Compound, Space group, Case, Functional, Remark, Surface formation energy [J m⁻²]
PbSnSTe, Cm, "(010) slab, slab thickness = 6.4 Å", HSE06, -, 0.3
NbRhAu, I4mm, "(110) slab, slab thickness = 11.9 Å", PBEsol, -, 1.7
ZrAg4, I4/m, "(110) slab, slab thickness = 4.6 Å", MACE-MPA-0 (machine-learned potential), -, 0.9
YInSn, P3m1, "(11-20) slab, slab thickness = 6.9 Å", vdW-DF-cx, doubtful: it includes the strain energy of another functional's geometry, 0.9
RhGe4, P3121, "(10-10) slab, slab thickness = 14.3 Å", HSE06, doubtful: it includes the strain energy of another functional's geometry, 1.1
ZrIrP, P-62m, "(10-10) slab, slab thickness = 16.6 Å", rev-vdW-DF2, doubtful: it includes the strain energy of another functional's geometry, 2.4
KInSbH, R3m, "(11-20) slab, slab thickness = 6.8 Å", HISS, doubtful: it includes the strain energy of another functional's geometry, 0.4
K2NiF4-type Ca2SiO4, -, "(100) slab, slab thickness = 5.3 Å", PET-OMat-S (machine-learned potential), -, 1.2
CsRu2As2, I4/mmm, "(101) surface, 3.9 Å film", HSE06, doubtful: it includes the strain energy of another functional's geometry, 1.1
Co2Ni8Zn, C2/m, "(100) surface, 6.1 Å film", r²SCAN, -, 2.8
TlCu3Se2, C2/m, "(110) surface, 11.1 Å film", optPBE-vdW, doubtful: it includes the strain energy of another functional's geometry, 0.4
Ti3W4, Fmm2, "(100) slab, slab thickness = 7.9 Å", AM05, doubtful: it includes the strain energy of another functional's geometry, 3.3
WIr2Ga, P4/mmm, "(110) surface, 10.0 Å film", PET-OMAD-S (machine-learned potential), -, 2.6
Cs2KIrF6, Fm-3m, "(110) slab, slab thickness = 6.4 Å", optPBE-vdW, doubtful: it includes the strain energy of another functional's geometry, 0.5
CsRbCd2P2, P-3m1, "(11-20) surface, 11.0 Å film", r²SCAN, -, 0.4
SrLaAgSe3, P21/m, "(100) slab, slab thickness = 15.3 Å", r²SCAN, -, 0.7
Sc3Ni2Ga, P4/mmm, "(110) slab, slab thickness = 4.5 Å", HSE06, doubtful: it includes the strain energy of another functional's geometry, 1.3
Hf2ZnIn, P4/mmm, "(110) slab, slab thickness = 6.4 Å", PET-OMAD-S (machine-learned potential), -, 1.6
Zr3IrNi2Zn3, P-62m, "(10-10) slab, slab thickness = 18.3 Å", vdW-DF2, doubtful: it includes the strain energy of another functional's geometry, 1.6
RhCu4Zn5, P4/mmm, "(101) slab, slab thickness = 5.8 Å", HSEsol, doubtful: it includes the strain energy of another functional's geometry, 1.7
Rh8Cu, I4/mmm, "(110) slab, slab thickness = 16.9 Å", r2SCAN+SOC, doubtful: it includes the strain energy of another functional's geometry, 2.5
U2N2Te, I4/mmm, "(101) slab, slab thickness = 7.3 Å", HSE06, doubtful: it includes the strain energy of another functional's geometry, 0.9
MgNbCo2, P4/mmm, "(110) slab, slab thickness = 8.6 Å", LDA, doubtful: it includes the strain energy of another functional's geometry, 1.9
Au5Ag2, C2/c, "(001) slab, slab thickness = 11.2 Å", HSE06, doubtful: it includes the strain energy of another functional's geometry, 1.0
SrAu2Al2, I4/mmm, "(100) surface, 8.6 Å film", r²SCAN, -, 1.1
Y5Te, P4/mmm, "(110) surface, 13.4 Å film", LDA, doubtful: it includes the strain energy of another functional's geometry, 1.0
Pt2Ni5Ga2, C2/m, "(110) slab, slab thickness = 6.8 Å", r²SCAN, -, 2.2
V4WRu, P4/mmm, "(110) slab, slab thickness = 8.4 Å", HSE06, doubtful: it includes the strain energy of another functional's geometry, 3.2
Sb2Se3, P21/m, "(010) surface, 4.0 Å film", r2SCAN+SOC, doubtful: it includes the strain energy of another functional's geometry, 0.1
Cu3Au-type PtNi3, -, "(311) slab, slab thickness = 5.4 Å", MEAM (force field), -, 2.0
CdTe, P42/mnm, "(110) slab, slab thickness = 8.4 Å", PBEsol, -, 0.8
BaCaPt2Ga2, P-3m1, "(11-20) slab, slab thickness = 6.6 Å", r²SCAN, -, 0.9